Computed values

compound	symmetry	system	functional	result
SrNiPdInSi	Pma2	-	MACE-MPA-0 (machine-learned potential)	volume per atom 19.9 Å^3/atom
Sc2CrAuC	Cmmm	spins 120° spiral	LDA	net magnetic moment μ 0.00 μB/atom
MnInGe	P4/nmm	-	PBEsol	minimum optical phonon frequency ω$_{min}$ at the Γ point (imaginary modes negative) 79.42 cm-1
Ni$_{2}$CoFe$_{5}$	I4/mmm	(001) in-plane biaxial strain of -2%	MACE-MPA-0 (machine-learned potential)	volume per atom 11.4 Å^3/atom